First-principles data

[PBEsol ΔSCF on r2SCAN+rVV10 geometries] clean TiN(100), N atom (in H3N2; bonded to 2 H and N, and to Ti of the surface) of the adsorbed product of the step N2H4 → NHNH2* + H* (N2H4 dissociates at a bond to H), coverage 0.86 per nm² (remark: its lab check passed, but had no case like this; the program warned about the relaxation's electronic state; the product may have lower forms): core-level N 1s binding energy (from the Fermi level, calibrated to one measured line) = 400.72 eV, core-level N 1s binding-energy shift (relative to the substrate's own line) = 3.28 eV
[HSE06 ΔSCF on r2SCAN+rVV10 geometries] α-cristobalite SiO2(101) with 4.9 single silanols per nm², N atom (in C10H24N3O3W; bonded to 2 C and W) of the adsorbed product of the step O-W(NtBu)2(NMe2)* + O3 → O-W(NtBu)2(NMeCH2-OOOH)* (earlier: W(NtBu)2(NMe2)2 binds at O-H and loses NMe2 as HNMe2), coverage 0.61 per nm² (remark: its lab check passed, but had no case like this; the product may have lower forms): core-level N 1s binding energy (from the vacuum level of the adsorbate-free surface, calibrated to one measured line) = 404.27 eV
[PBEsol ΔSCF on r2SCAN+rVV10 geometries] amorphous Al2O3 with 7.2 OH per nm², N atom (bonded to 2 C and Zr, and to Al of the surface) of intact adsorbed Zr(NEtMe)4, coverage 0.45 per nm² (remark: its lab check passed, but had no case like this; one small patch, and a learned potential made the glass; the surface is metastable, as it has a lower form; at best metastable, as a reacted form is lower; a bond of the surface opens): core-level N 1s binding energy (from the vacuum level of the adsorbate-free surface, calibrated to one measured line) = 403.46 eV
[r2SCAN ΔSCF on r2SCAN+rVV10 geometries] 2×1-reconstructed Si(100) slab with both atoms of every dimer singly F-terminated, N atom (in C6H18N3Sn; bonded to 2 C and Sn; one of 3 alike) of reacted Sn(NMe2)4 (split into C6H18FN3Sn (with F from the slab, with no bond to the surface) and C2H6N (on Si)), coverage 0.85 per nm² (remark: its lab check passed, but had no case like this; other products may be lower): core-level N 1s binding energy (from the vacuum level of the adsorbate-free surface, calibrated to one measured line) = 404.03 eV
[HSE06 ΔSCF on r2SCAN+rVV10 geometries] clean Ge(100)-p(2×2) with buckled dimers, N atom (bonded to 2 C and Hf; one of 2 alike) of intact adsorbed Hf(NMe2)4, coverage 0.78 per nm² (remark: its lab check passed, but had no case like this): core-level N 1s binding energy (from the vacuum level of the adsorbate-free surface, calibrated to one measured line) = 403.02 eV
[r2SCAN ΔSCF on r2SCAN+rVV10 geometries] β-Si3N4(10-10) (4.5 NH2/nm², 4.5 NH/nm²), surface N atom (bonded to H and Si, and to W of the adsorbate; level with the adsorbate-free surface's top heavy atom) beside intact adsorbed WF6, coverage 0.76 per nm² (remark: its lab check passed, but had no case like this; a bond of the surface opens): core-level N 1s binding energy (from the vacuum level of the adsorbate-free surface, calibrated to one measured line) = 402.01 eV, core-level N 1s binding-energy shift (relative to the substrate's own line) = 0.66 eV, initial-state part of the N 1s shift (relative to the substrate's own line) = 0.59 eV, final-state (screening) part of the N 1s shift (relative to the substrate's own line) = 0.07 eV
[HSE06 ΔSCF on r2SCAN+rVV10 geometries] amorphous InGaZnO4 bearing 6.9 OH groups per square nanometer, N atom (in C8H23N2Si; bonded to H, 2 C and Si; donating an H bond to O) of reacted SiH2(NEt2)2 (turned into C8H23N2Si (with H from the slab, on Ga and O)), coverage 0.43 per nm² (remark: its lab check passed, but had no case like this; one small patch, and a learned potential made the glass; the surface is metastable, as it has a lower form; other products may be lower): core-level N 1s binding energy (from the vacuum level of the adsorbate-free surface, calibrated to one measured line) = 404.50 eV
[PBEsol ΔSCF on r2SCAN+rVV10 geometries] hydroxylated monoclinic ZrO2(-111), with 4.5 bridging OH per nm², N atom (bonded to 2 C and Hf; one of 2 alike) of intact adsorbed Hf(NMe2)4, coverage 0.75 per nm² (remark: its lab check passed, but had no case like this; a bond of the surface opens): core-level N 1s binding energy (from the vacuum level of the adsorbate-free surface, calibrated to one measured line) = 402.39 eV
[PBEsol ΔSCF on r2SCAN+rVV10 geometries] clean GaN(10-10), surface N atom (bonded to 3 Ga, and to W of the adsorbate; 0.2 Å above the adsorbate-free surface's top heavy atom) beside the adsorbed product of the step WF6 → WF5* + F*, coverage 1.01 per nm² (remark: its lab check passed, but had no case like this; the product may have lower forms): core-level N 1s binding energy (from the vacuum level of the adsorbate-free surface, calibrated to one measured line) = 402.96 eV, core-level N 1s binding-energy shift (relative to the substrate's own line) = 0.88 eV
[r2SCAN ΔSCF on r2SCAN+rVV10 geometries] clean Ru(0001) surface, N atom (bonded to 2 H and C, and to Ru of the surface) of intact adsorbed (3-aminopropyl)triethoxysilane, coverage 0.63 per nm² (remark: its lab check passed, but had no case like this): core-level N 1s binding energy (from the Fermi level, calibrated to one measured line) = 399.76 eV
[PBEsol ΔSCF on r2SCAN+rVV10 geometries] bare monoclinic-phase HfO2 (-111) substrate, N atom (bonded to 2 C and Zr; one of 2 alike) of intact adsorbed Zr(NMe2)4, coverage 0.76 per nm² (remark: its lab check passed, but had no case like this): core-level N 1s binding energy (from the vacuum level of the adsorbate-free surface, calibrated to one measured line) = 402.64 eV
[r2SCAN ΔSCF on HSE06 geometries] a-Al2O3/a-InGaZnO4 stack, added N atom (bonded to 1 Ga at 1.93 Å, 1 Al at 1.95 Å and 2 In at 2.14 to 2.29 Å; 0.6 Å into the amorphous InGaZnO4 from the interface) at an O vacancy with 2 N in place of 2 O beside it (charge 0; 0.6 Å into the amorphous InGaZnO4 from the interface) in a stack (remark: atoms' shifts narrowly missed their lab check; one small model of the interface; includes a wider rearrangement of the stack): core-level N 1s binding energy (from the valence band maximum of amorphous InGaZnO4, calibrated to one measured line) = 394.45 eV
[HSE06 ΔSCF on r2SCAN+rVV10 geometries] hydroxylated (0001) surface of wurtzite ZnO with 5.6 bridging OH groups per nm², N atom (bonded to 2 C and Hf, and to Zn of the surface; one of 2 alike) of intact adsorbed Hf(NMe2)4, coverage 0.92 per nm² (remark: its lab check passed, but had no case like this; the slab has an unscreened polarization field; the slab's own field lowers the top's lines by roughly 0.2 eV against the substrate's; a bond of the surface opens): core-level N 1s binding energy (from the vacuum level of the adsorbate-free surface, calibrated to one measured line) = 401.28 eV
[PBEsol ΔSCF on r2SCAN+rVV10 geometries] clean cubic TaN(100) in a distorted geometry, N atom (bonded to 2 C and Hf) of intact adsorbed Hf(NEtMe)4, coverage 0.65 per nm² (remark: its lab check passed, but had no case like this; the thin slab distorts; the surface is metastable, as it has a lower form; the slab is probably too thin, so it may be 0.4 eV off; the hole is probably overscreened in this small cell; a charge-transfer final state, so the main line may lie higher): core-level N 1s binding energy (from the Fermi level, calibrated to one measured line) = 399.10 eV, core-level N 1s binding-energy shift (relative to the substrate's own line) = 0.46 eV
[HSE06 ΔSCF on r2SCAN+rVV10 geometries] hydroxylated anatase TiO2(001) at a terminal OH coverage of 4.7 nm⁻², N atom (in C11H24N3Zr; bonded to H, 2 C and Zr) of reacted ZrCp(NMe2)3 (turned into C11H24N3Zr (with H from the slab, on O)), coverage 0.78 per nm² (remark: its lab check passed, but had no case like this; the real surface's full reconstruction is left out; other products may be lower): core-level N 1s binding energy (from the vacuum level of the adsorbate-free surface, calibrated to one measured line) = 405.17 eV
[PBEsol ΔSCF on r2SCAN+rVV10 geometries] AlN(0001) with 75% NH2 and 25% NH3 on the top-layer Al sites, surface N atom (bonded to 2 H, N and Al; donating an H bond to N; 0.2 Å below the adsorbate-free surface's top heavy atom; one of 2 alike) beside reacted ClF3 (split into ClF2 (with no bond to the surface) and F (on H)), coverage 1.00 per nm² (remark: its lab check passed, but had no case like this; the slab has an unscreened polarization field; the slab's own field lowers the top's lines by roughly 0.55 eV against the substrate's; other products may be lower): core-level N 1s binding energy (from the vacuum level of the adsorbate-free surface, calibrated to one measured line) = 403.56 eV, core-level N 1s binding-energy shift (relative to the substrate's own line) = 2.71 eV